| crystal | symmetry | case | theory | magnetic ions' share of the states at the poorer edge of the gap by DMFT, taken as 0 if there is no gap or a wide band sets it [%] |
|---|---|---|---|---|
| Co3Ni | P63/mmc | double counting: fixed, bands: r2scan, kelvin: 1500 | r2SCAN+DMFT at 1500 K with a fixed double counting | 0.00 |
| orthorhombic VCrGaN | Pmma | double counting: following, bands: pbesol, kelvin: 600 | PBEsol+DMFT at 600 K | 0.00 |
| orthorhombic LuFe4Si2 | Pnnm | double counting: fixed, bands: r2scan, kelvin: 600 | r2SCAN+DMFT at 600 K with a fixed double counting | 0.00 |
| cubic Co4H | Pm-3m | double counting: fixed, kelvin: 600 | PBEsol+DMFT at 600 K with a fixed double counting | 0.00 |
| orthorhombic Fe4CoB3 | Cmcm | - | r2SCAN+DMFT at 600 K with a fixed double counting | 0.00 |
| MoMn | Cmme | double counting: fixed, bands: r2scan, kelvin: 600 | r2SCAN+DMFT at 600 K with a fixed double counting | 0.00 |
| trigonal CoPd2In3 | P-3m1 | double counting: fixed, kelvin: 600 | PBEsol+DMFT at 600 K with a fixed double counting | 0.00 |
| MoMnC | Fdd2 | double counting: fixed, bands: r2scan, kelvin: 600 | r2SCAN+DMFT at 600 K with a fixed double counting | 0.00 |